DFT results

Q: What does r2SCAN with hybrid band edges give for amorphous Ga0.8Si0.2O1.16N0.29 on monolayer MoTe2 (remark: a learned potential made the glass; this method failed its lab check)?
A: The electron barrier is -0.237 eV and the hole barrier is 3.215 eV.

Q: What does r2SCAN+rVV10 with HSE06 band edges give for a C2/m Ni<sub>3</sub>Sn<sub>4</sub>(001)/Pm-3m Mg<sub>3</sub>NF<sub>3</sub>(100) stack (remark: this method failed a lab check: a barrier's change between two metals on one substrate)?
A: The electron barrier is 2.53 eV and the hole barrier is 2.95 eV.

Task: estimate the r2SCAN with hybrid band edges result for a-Nb<sub>0.9</sub>Dy<sub>0.1</sub>O<sub>1.75</sub>N<sub>0.44</sub>/4H-SiC (remark: a learned potential made the glass; this method failed a lab check: barrier for electrons; 4f levels left out).
Answer: electron barrier -0.559 eV

Q: What does r2SCAN with HSE06 band edges give for Hf<sub>2</sub>Pd/N-terminated diamond(001) (remark: this method failed its lab check)?
A: The electron barrier is 3.72 eV and the hole barrier is 1.57 eV.